Computed values

N on O's site near the interface of amorphous HfO2 on amorphous InGaZn4O7, 6.5 Å into the amorphous InGaZn4O7 from interface 2, at a site bonded to 1 Ga + 1 In + 2 Zn; r2SCAN (remark: one site in one model; the glass itself may hold the carrier; includes a wider rearrangement of the stack; not converged with the cell's size; an unsure charge correction; the same calculation in HSE06 missed its lab check); transition level above valence band of amorphous InGaZn4O7 (+5/-1): 0.94 eV
nitrogen on the oxygen site near the interface of a-Al₂O₃ on a-InGaZn₄O₇, 2.2 Å into the amorphous InGaZn4O7 from interface 1, at a site bonded to 4 Zn; r2SCAN (remark: one site in one model; the glass itself may hold the carrier; includes a wider rearrangement of the stack; the same calculation in HSE06 missed its lab check); transition level above valence band of amorphous InGaZn4O7 (+5/+4): 0.26 eV; transition level above valence band of amorphous InGaZn4O7 (+4/0): 0.40 eV